Crystal  Symmetry  Case  Theory  Result
Sn2CdO3  P4/nmm, #129  -  rev-vdW-DF2  atomic volume 19.1 Å³/atom
TeTiO4  Cmmm, #65  -  GGA-PBEsol  average electron effective mass 0.38 mₑ
NiCo2Ge2  P3m1  -  LDA  atomic volume 12.2 Å³/atom
ε-FeSi  P213  +1.6% uniaxial strain along [111]  GGA-PBEsol  min. optical phonon freq. at Γ (imag. as negative) 209.8 cm^-1